Simulation summary

Calculations on LuCuNI in P3m1, No. 156 with DFT-PBEsol yield a hole mass (harmonic mean over directions) of 0.506 m_e.
With DFT-PBEsol, we obtain for Y2Sc2GaN5 in C2/m, No. 12 (lattice parameters set to Y2Sc2InN5 values) a hole mass (harmonic mean over directions) of 0.446 m_e.
Calculations on PbZrO3 in P4mm, No. 99 ((100) plane strained biaxially by +3.6%) with DFT-PBE (remark: doubtful) yield a hole mass (harmonic mean over directions) of 0.599 m_e.
Calculations on K3TaNb2O9 in Amm2, No. 38 ((100) plane strained biaxially by +4.5%) with DFT-r2SCAN yield a hole mass (harmonic mean over directions) of 1.723 m_e, an energy relative to the unstrained cell of 24.93 meV/atom and a mean in-plane stress, positive in tension of 5.659 GPa.
Calculations on InGaP2 in Cm, No. 8 with DFT-r2SCAN yield a hole mass (harmonic mean over directions) of 0.209 m_e.
With AM05, we obtain for Al3InN4 in I4/mmm, No. 139 (remark: doubtful) a hole mass (harmonic mean over directions) of 0.450 m_e.
Calculations on ScInGa2O6 in R3, No. 146 ((0001) plane strained biaxially by +1.5%) with DFT-PBE (remark: doubtful) yield a hole mass (harmonic mean over directions) of 2.101 m_e.
With r2SCAN+D3(BJ), we obtain for W4Se5Te3 in Pm a hole mass (harmonic mean over directions) of 1.044 m_e.
Calculations on NaLiGa2Te4 in P-42c with PW91 yield a hole mass (harmonic mean over directions) of 0.408 m_e.
Calculations on LuYAl2O6 in P4/mmm, No. 123 with LAK yield a hole mass (harmonic mean over directions) of 0.771 m_e.
Calculations on Pb4SSe3 in Pmm2, No. 25 with DFT-PBE (remark: doubtful: the gap is so narrow that the bands may be inverted) yield a hole mass (harmonic mean over directions) of 0.117 m_e.
Calculations on CdSnO2 in P4mm, No. 99 with PBE+D3(BJ) yield a hole mass (harmonic mean over directions) of 0.727 m_e.
With DFT-PBEsol, we obtain for K2LaNdO4 in I-4m2, No. 119 (remark: doubtful) a hole mass (harmonic mean over directions) of 5.521 m_e.
Calculations on tetragonal scheelite NaO4I with DFT (LDA) (remark: doubtful) yield a hole mass (harmonic mean over directions) of 6.450 m_e.
With DFT-PBEsol, we obtain for ScGa2AlO6 in R3, No. 146 a hole mass (harmonic mean over directions) of 2.071 m_e.
With DFT-PBE, we obtain for MgZrTa2O8 in P2 a hole mass (harmonic mean over directions) of 2.198 m_e.